- Bi3Te2Se in P-3m1, neutral Te vacancy (site 2 of 2), 36-atom cell, from the pure elements: r2SCAN+rVV10 defect formation enthalpy ΔHf 1.92 eV
- Mg2HfTi3O10 in No. 8, neutral O-site vacancy (site 4 of 10), 48-atom supercell, elemental reference states: DFT (r2SCAN) defect formation enthalpy ΔHf 6.27 eV
- La2AsSe in No. 123, neutral La-site vacancy (next to 2 As and 4 Se), 32-atom supercell, elemental reference states: hybrid DFT (HSE06) (remark: doubtful: it includes the strain energy of another functional's geometry) defect formation enthalpy ΔHf 3.04 eV
- P2S7 in No. 2, neutral P-site vacancy (site 1 of 2), 36-atom cell, P-rich growth conditions: TM (remark: doubtful: it includes the strain energy of another functional's geometry) defect formation enthalpy ΔHf 1.87 eV